Computed values

| Compound | Space group | Case | Functional | Remark | E_rel (reference: I4mm ordering, 50% unlike pairs) [meV/atom] |
|---|---|---|---|---|---|
| V5W3Pd4 | I4mm, tetragonal | I4mm chemical order, 33% hetero-pairs | HISS | doubtful: it includes the strain energy of another functional's geometry | -20.08 |